formula; space group; functional; volume [Å³ per atom]
monoclinic Ga₃K₂Te₄; #12; r2SCAN+rVV10; 34
LiCo2AlO4; P-42m; r2SCAN+U; 11
tetragonal Tl₂Cs₃Cl₅; #123; r2SCAN+rVV10; 31
Ba3Tc2O7; I4/mmm; HSE06; 14
orthorhombic Cd₂Ba; #74; r2SCAN; 32
monoclinic CoP₂; #14; PBE; 13
trigonal Bi₄GeTe₇; #156; r2SCAN+rVV10; 34
VMnO₃-I; -; r2SCAN+U; 11
monoclinic BaNa₃IO₆; #5; r2SCAN; 17
triclinic Li₃B₂O₄F; #2; r2SCAN; 9
orthorhombic ZrCuTlSe₃; #63; r2SCAN; 24
rhombohedral InNi₂SbO₆; #146; r2SCAN+U; 11